First-principles data

the aqueous cleavage of the Si-N bond of Si(NH2)2(OH)-N(SiH3)2 (a cluster model of silicon nitride) by HF with H3PO4, 3 further explicit waters, etchant at 1 mol/L, its parts already together, associative path by ωB97M-V/C-PCM//B3LYP-D4 (remark: this method missed its lab check) -> Gibbs energy of the fourth transition state relative to the separated reactants (Si-O breaks, 25 °C) -41.2 kJ/mol, Gibbs energy of the fourth intermediate relative to the separated reactants (adduct, 25 °C) -60.3 kJ/mol, Gibbs energy of the fifth transition state relative to the separated reactants (Si-O forms, 25 °C) -40.4 kJ/mol, Gibbs energy of the fifth intermediate relative to the separated reactants (adduct, 25 °C) -65.5 kJ/mol, Gibbs energy of the sixth transition state relative to the separated reactants (2 H transfers, 25 °C) -41.7 kJ/mol, Gibbs energy of the sixth intermediate relative to the separated reactants (adduct, 25 °C) -64.7 kJ/mol
the aqueous cleavage of the Si-N bond of Si(NH2)3-N(SiH3)2 (a cluster model of silicon nitride) by H2O2 (keeping its O-O bond), 3 further explicit waters, etchant at 1 mol/L, associative path by PBE0-D3(BJ)/SMD//B3LYP-D4 (remark: this method missed its lab check; no saddle was found, so a constrained structure stands in for it) -> Gibbs energy of the fourth transition state relative to the separated reactants (Si-N breaks, 25 °C) 50.6 kJ/mol
Si–Si bond cleavage by aqueous NH2O⁻ at the (100)-like SiH2-Si edge site of the H-terminated Si10 cage cluster, plus 3 explicit H2O, etchant conc. 1 M, proceeding associatively by ωB97M-V/SMD//B3LYP-D4 (remark: this method missed its lab check) -> Gibbs energy of the fourth transition state relative to the separated reactants (H transfer, 25 °C) 49.9 kJ/mol, Gibbs energy of the product complex relative to the separated reactants (25 °C) -51.9 kJ/mol
cleavage of the Si–Si bond in the Si cluster model SiH2(SiH3)-SiH3 by aqueous HF2⁻, plus 6 explicit H2O, etchant conc. 1 M, proceeding associatively by ωB97M-V/C-PCM//B3LYP-D4 (remark: this method missed its lab check; in ωB97M-V/SMD it lies below a neighboring minimum, so is no barrier from that side) -> Gibbs energy of the fourth transition state relative to the separated reactants (2 H transfers, 25 °C) 98.7 kJ/mol